Computed values

With r2SCAN, we obtain for orthorhombic Mg<sub>7</sub>Pt<sub>2</sub>Au<sub>2</sub> (No. 44) a modulus of rigidity (G) of 30 GPa and a modulus of elasticity of 80 GPa.
With r2SCAN+rVV10, we obtain for orthorhombic CaYO(BO<sub>3</sub>) (No. 62) a modulus of rigidity (G) of 50 GPa and a modulus of elasticity of 130 GPa.
With r2SCAN, we obtain for rhombohedral Mg<sub>2</sub>HfSn(SO<sub>4</sub>)<sub>6</sub> (No. 146) a modulus of rigidity (G) of 31 GPa and a modulus of elasticity of 74 GPa.
With r2SCAN, we obtain for orthorhombic WMo<sub>2</sub>NiB<sub>3</sub> (No. 63) a modulus of rigidity (G) of 205 GPa and a modulus of elasticity of 510 GPa.
With r2SCAN, we obtain for tetragonal BaRh<sub>2</sub>Ge<sub>2</sub> (No. 139) a modulus of rigidity (G) of 43 GPa and a modulus of elasticity of 108 GPa.
With r2SCAN, we obtain for rhombohedral La<sub>3</sub>AlO<sub>6</sub> (No. 148) a modulus of rigidity (G) of 39.8 GPa and a modulus of elasticity of 109 GPa.
Calculations on NbP (I41md) with PBEsol yield a modulus of rigidity (G) of 118 GPa and a modulus of elasticity of 297 GPa.
With r2SCAN, we obtain for Sr2Bi3 (Pnna) a modulus of rigidity (G) of 17 GPa and a modulus of elasticity of 44 GPa.
With r2SCAN+rVV10, we obtain for AuCo$_2$Te$_4$ (C2/m) a modulus of rigidity (G) of 21 GPa and a modulus of elasticity of 58 GPa.
Calculations on tetragonal AgCuHgSnSe<sub>4</sub> (No. 82) with r2SCAN+rVV10 yield a modulus of rigidity (G) of 16 GPa and a modulus of elasticity of 43 GPa.
With r2SCAN+rVV10, we obtain for NaSbF6 (Fm-3m) a modulus of rigidity (G) of 11 GPa and a modulus of elasticity of 30 GPa.
Calculations on orthorhombic LaNiB<sub>3</sub>O<sub>7</sub> (No. 67) with r2SCAN+U yield a modulus of rigidity (G) of 123 GPa and a modulus of elasticity of 308 GPa.
With r2SCAN, we obtain for Zr4Co2Cd2In3 (P2/m) a modulus of rigidity (G) of 50 GPa and a modulus of elasticity of 127 GPa.
Calculations on monoclinic NiTaO<sub>4</sub> (No. 13) with r2SCAN yield a modulus of rigidity (G) of 83 GPa and a modulus of elasticity of 219 GPa.
Calculations on LaO$_6$SbSn (P312) with r2SCAN yield a modulus of rigidity (G) of 58 GPa and a modulus of elasticity of 153 GPa.
With r2SCAN, we obtain for cubic Sb<sub>5</sub>Se<sub>8</sub> (No. 216) a modulus of rigidity (G) of 4 GPa and a modulus of elasticity of 11 GPa.
Calculations on Ba3LaMn2O8 (Amm2) with r2SCAN yield a modulus of rigidity (G) of 58 GPa and a modulus of elasticity of 150 GPa.
With r2SCAN, we obtain for orthorhombic Sc<sub>5</sub>Ga<sub>2</sub>Sb (No. 63) a modulus of rigidity (G) of 59 GPa and a modulus of elasticity of 141 GPa.
With r2SCAN, we obtain for orthorhombic ScGe<sub>2</sub> (No. 63) a modulus of rigidity (G) of 60 GPa and a modulus of elasticity of 146 GPa.
With r2SCAN+rVV10, we obtain for orthorhombic Bi<sub>2</sub>MgO<sub>5</sub> (No. 61) a modulus of rigidity (G) of 47 GPa and a modulus of elasticity of 121 GPa.
Calculations on triclinic Co<sub>6</sub>Pd<sub>5</sub> (No. 2) with r2SCAN yield a modulus of rigidity (G) of 46 GPa and a modulus of elasticity of 127 GPa.
Calculations on tetragonal HgZnSn<sub>2</sub>Sb<sub>4</sub> (No. 82) with r2SCAN+rVV10 yield a modulus of rigidity (G) of 23 GPa and a modulus of elasticity of 60 GPa.
As measured, Cd (P63/mmc) has a shear modulus of 24 GPa (polycrystal, cast block, average over directions, torsion) and a Young's modulus of 49.9 GPa (isotropic). Calculations on hcp Cd (P63/mmc) with PBEsol yield a modulus of rigidity (G) of 20 GPa and a modulus of elasticity of 53 GPa.
Calculations on tetragonal ErVO<sub>4</sub> (No. 88) with r2SCAN+rVV10 yield a modulus of rigidity (G) of 69 GPa and a modulus of elasticity of 183 GPa.